ScTiH₄ (R3̄m), Zr_Ti, site fraction 1/4 by PBEsol -> density of states within about 0.4 eV of the Fermi level 0.310 states/eV per atom
2H-niobium disulphide, 2D sheet, 1 ML by PBE+D3(BJ) -> density of states within about 0.2 eV of the Fermi level 0.860 states/eV per atom
TaW₂ (Fmmm), (001) face, 6.7 Å thick film by LDA -> work function 5.13 eV
zinc blende cadmium sulphide, (110) face, 6.2 Å thick film by HSE06@PBE -> ionization energy 6.52 eV; vs observed: CdS (phase not stated): ionisation energy = 6.7 eV (single crystal, (110) face, 1x1 surface)
TaNbTc2 (Fm-3m), (110) surface, 9.0 Å film by PBE -> density of states within about 0.2 eV of the Fermi level 0.818 states/eV per atom
pyrite platinum diphosphide, (001) face, 11.4 Å thick film by HSE06 (remark: doubtful: the step to a band edge, which was taken from another method's bands, may not hold here) -> electron affinity 5.20 eV
4H-germanium, P_Ge (site 2 of 2), site fraction 1/32 by r²SCAN -> lattice constant a 4.017 Å, lattice constant c 13.08 Å, mean distance from the doped site to its 4 nearest neighbours 2.437 Å, change in volume per atom 0.228 %
niccolite (nickel arsenide), V_As[0], supercell of 32 atoms, under nickel-rich conditions by PBE -> formation energy 0.79 eV